DFT results

TiGaSc2O5 in P2/c | r2SCAN+U | net magnetic moment 0.00 μB/atom
TlPd2TiO5 in Imma | DFT (r2SCAN) | net magnetic moment 0.00 μB/atom
Cu2MnHfS4 in C2/m | r2SCAN+rVV10 | net magnetic moment 0.00 μB/atom
OsSb2O7 in Cc | r2SCAN+rVV10 | net magnetic moment 0.00 μB/atom
HgAg2GeTe4 in I-4 | r2SCAN+D4 | net magnetic moment 0.00 μB/atom
Ru3O6H in Pmn2_1 | DFT (r2SCAN) | net magnetic moment 0.00 μB/atom
AlMnLu in Imma | DFT (r2SCAN) | net magnetic moment 0.00 μB/atom
CaScTe2 in P63/mmc | r2SCAN+rVV10 (remark: the magnetic order is undecided) | net magnetic moment 0.20 μB/atom
Ti5Si2C3 MAX phase | DFT (r2SCAN) | net magnetic moment 0.00 μB/atom
Sb2Po2Te in R-3m | r2SCAN+rVV10 | net magnetic moment 0.00 μB/atom
Cd4Hg2Tl2Te7 in Cm | r2SCAN+rVV10 | net magnetic moment 0.00 μB/atom
Y2W2Fe3Co12 in R-3m | DFT (r2SCAN) | net magnetic moment 1.34 μB/atom